DFT results

Calculations on RuB2 [Pmmn] with HSE12 yield a density of states within about 0.2 eV of the Fermi energy of 0.105 states/eV per atom.
Calculations on Ir5Si [Cmmm] with DFT-HSE06 yield a density of states within about 0.2 eV of the Fermi energy of 0.545 states/eV per atom.
With SCAN, we obtain for SrRuP [P4/nmm] a density of states within about 0.2 eV of the Fermi energy of 0.515 states/eV per atom.
Calculations on MgAu2Sn [Fm-3m] with HISS+SOC yield a density of states within about 0.2 eV of the Fermi energy of 0.255 states/eV per atom and an average electron speed at the Fermi level of 10.83 10⁵ m/s.
With optB86b-vdW, we obtain for VCrNi8 [P4/m] (+2.4% biaxial strain in the (001) plane) a density of states within about 0.2 eV of the Fermi energy of 1.327 states/eV per atom, an energy relative to the unstrained structure of 8.863 meV per atom and an average of the two in-plane principal stresses (tension taken as positive) of 5.158 GPa.
With DFT-HSE06, we obtain for Cd2GeLaSn [I4mm] a density of states within about 0.2 eV of the Fermi energy of 0.289 states/eV per atom.
With DFT-HSE06, we obtain for PbNb2GaSb2 [P-4m2] (on the lattice of GeNb2GaSb2) a density of states within about 0.2 eV of the Fermi energy of 0.284 states/eV per atom.
With DFT (LDA), we obtain for AsAu [P-3m1] (fixed PtAs cell) a density of states within about 0.2 eV of the Fermi energy of 0.375 states/eV per atom and an average electron speed at the Fermi level of 8.312 10⁵ m/s.
With DFT-PBEsol, we obtain for CrGaRu2 [Fm-3m] a density of states within about 0.2 eV of the Fermi energy of 0.859 states/eV per atom, an average electron speed at the Fermi level of 1.871 10⁵ m/s, a spin polarization around the Fermi energy of 86.32 % and a maximum site-projected spin moment of 1.357 μB.
Calculations on ordered Sn0.4Ge0.6 [C2/m] with DFT-PBEsol yield a density of states within about 0.2 eV of the Fermi energy of 0.052 states/eV per atom.
Calculations on As3In4N [P3m1] with r2SCAN+SOC yield a density of states within about 0.2 eV of the Fermi energy of 0.068 states/eV per atom.
With LAK, we obtain for KAg2CuO2 [I4/mmm] (on the lattice of KNa2CuO2) a density of states within about 0.2 eV of the Fermi energy of 0.058 states/eV per atom.
With DFT (LDA), we obtain for hexagonal B2Mg (under +1.5% shear between [1-100] and [11-20]) a density of states within about 0.2 eV of the Fermi energy of 0.236 states/eV per atom and an average electron speed at the Fermi level of 8.299 10⁵ m/s.
Calculations on Nb4Ti3Mo2 [P-3m1] with HISS yield a density of states within about 0.2 eV of the Fermi energy of 0.827 states/eV per atom.
Calculations on Ti2C [P42/mnm] (on the lattice of Zr2C) with MVS yield a density of states within about 0.2 eV of the Fermi energy of 0.792 states/eV per atom.
With OFR2, we obtain for Mg2Y2LuIn [P-3m1] (+0.75% biaxial strain in the (0001) plane) a density of states within about 0.2 eV of the Fermi energy of 0.782 states/eV per atom, an energy relative to the unstrained structure of 1.111 meV per atom and an average of the two in-plane principal stresses (tension taken as positive) of 1.060 GPa.
With DFT (LDA), we obtain for EuGe2-type BaSi2 a density of states within about 0.2 eV of the Fermi energy of 0.327 states/eV per atom, an average electron speed at the Fermi level of 5.676 10⁵ m/s, an orientationally averaged unscreened plasma frequency of 3.774 eV, an intraband plasma energy for polarisation parallel to the basal plane of 3.979 eV, an unscreened plasma frequency along c of 3.326 eV and a ⟨ρλ⟩ (orientational average) of 24.32 10⁻¹⁶ Ω m².
With DFT (LDA), we obtain for 1T-Se2V a density of states within about 0.2 eV of the Fermi energy of 0.867 states/eV per atom, an average electron speed at the Fermi level of 2.685 10⁵ m/s, a spin polarization around the Fermi energy of 0.08 % and a maximum site-projected spin moment of 0.168 μB.
With WC, we obtain for AlB3P2Bi2 [Cmm2] a density of states within about 0.2 eV of the Fermi energy of 0.316 states/eV per atom.
With DFT-HSE06, we obtain for Al7Ba2Sn [P-4m2] a density of states within about 0.2 eV of the Fermi energy of 0.209 states/eV per atom.
Calculations on VB2 [R-3m] (-0.8% uniaxial strain along [0001]) with DFT-r2SCAN yield a density of states within about 0.2 eV of the Fermi energy of 0.179 states/eV per atom, an energy relative to the unstrained structure of 0.994 meV per atom and a uniaxial stress (tension positive) of -4.934 GPa.
With DFT-r2SCAN, we obtain for AsCdPPb [R3m] a density of states within about 0.2 eV of the Fermi energy of 0.124 states/eV per atom.
With SG4, we obtain for AuGaSr4 [P4/mmm] a density of states within about 0.2 eV of the Fermi energy of 0.905 states/eV per atom.
Calculations on CSi7 [Cm] with r2SCAN+SOC yield a density of states within about 0.2 eV of the Fermi energy of 0.032 states/eV per atom.
With WC, we obtain for BaCaMg [I4mm] ((110) in-plane biaxial strain of -1%) (remark: doubtful: it relaxed to a cell whose proportions differ from the given one's by over 8%) a density of states within about 0.2 eV of the Fermi energy of 0.904 states/eV per atom, an average electron speed at the Fermi level of 3.704 10⁵ m/s, an energy relative to the unstrained structure of 1.315 meV per atom and an average of the two in-plane principal stresses (tension taken as positive) of -0.503 GPa.
With HISS+SOC, we obtain for LaPRu2Si [I4mm] a density of states within about 0.2 eV of the Fermi energy of 0.320 states/eV per atom.
Calculations on Hf2Cu3Ga [R-3m] with PBEsol+SOC (remark: doubtful: a missing or small moment may come from starting with too little spin, or none) yield a density of states within about 0.2 eV of the Fermi energy of 1.375 states/eV per atom and a maximum site-projected spin moment of 0.001 μB.
Calculations on V5Cu [Cmmm] with WC yield a density of states within about 0.2 eV of the Fermi energy of 1.054 states/eV per atom.
With OFR2, we obtain for Ta3TiW4 [Cmmm] a density of states within about 0.2 eV of the Fermi energy of 1.040 states/eV per atom.
With DFT-r2SCAN, we obtain for ordered Ta0.5Nb0.5Si2 [Cm] a density of states within about 0.2 eV of the Fermi energy of 0.528 states/eV per atom, an orientationally averaged unscreened plasma frequency of 4.445 eV and a ⟨ρλ⟩ (orientational average) of 12.92 10⁻¹⁶ Ω m².
Calculations on HfMg2Ta [P4/mmm] with DFT-PBEsol yield a density of states within about 0.2 eV of the Fermi energy of 0.982 states/eV per atom, an average electron speed at the Fermi level of 3.430 10⁵ m/s, a shear modulus (VRH average) of 35.71 GPa, a Hill Young's modulus EH of 94.67 GPa, an elastic constant C11 of 123.3 GPa and an elastic constant C12 of 94.63 GPa.
With DFT-PBEsol, we obtain for CGe7 [Pmm2] a density of states within about 0.2 eV of the Fermi energy of 0.071 states/eV per atom, a shear modulus (VRH average) of 55.54 GPa, a Hill Young's modulus EH of 135.5 GPa, a ν (Hill average) of 0.220, a calculated Vickers hardness (empirical relation) of 8.386 GPa and a vL (polycrystal) of 5.304 km s⁻¹.